| Compound | Space group | System | Functional | Remark | Result |
|---|---|---|---|---|---|
| amorphous In-Ga-Zn-O (In:Ga:Zn = 2:1:1) | - | O atom (bonded to 2 In and 1 Zn; 3.31 Å from the defect) at an O vacancy holding two H (charge 0; as two H on metals; the missing O was bonded to 1 In, 1 Ga and 2 Zn; nearest metals In at 1.9 Å, Ga at 2.0 Å, Zn at 2.1 Å, Zn at 2.2 Å and Zn at 3.6 Å) | HSE06 on r2SCAN geometries | such values missed their lab check; a learned potential made the glass | quadrupole coupling C_Q of ¹⁷O 4.71 MHz |
| Mo₂N(001) slab (β phase, Mo/N termination) with MoI₂ adsorbed | - | - | optB88-vdW//rev-vdW-DF2 | the same calculation in rev-vdW-DF2 missed its lab check; the program warned about an electronic state | formation energy (against Mo(s), HI(g) and H2(g)) -3.26 eV |
| TiAl₃ (titanium trialuminide) | I4/mmm | Mg incorporated on the Al sublattice (Mg_Al), lowest-energy inequivalent site | r2SCAN meta-GGA | - | Bader charge of Mg 1.48 e; magnetic moment of Mg 0.0 μB; relaxation volume 5.0 Å³; shortest Mg-Ti distance 2.78 Å; shortest Mg-Al distance 2.88 Å |
| SiMe3(OMe) adsorbed on bare NiSi(010), in the setting Pnma, whose b is the shortest axis | - | adsorbed without dissociation, 0.89/nm² | r2SCAN+rVV10 | the thin slab distorts; the surface is metastable, as it has a lower form | shortest bond from adsorbate O to surface Si 1.90 Å; largest change in Si-O bond length on adsorption 0.101 Å; largest change in C-O bond length on adsorption 0.051 Å; largest change in Si-C bond length on adsorption -0.018 Å |